Computed values

Q: What does PBE0 give for SrCa$_{3}$Ti$_{8}$F$_{40}$ in Cm?
A: The atomic volume is 16.2 Å3/atom.

Task: estimate the r²SCAN result for TaFeB$_{3}$ in Cmcm.
Answer: atomic volume 8.8 Å3/atom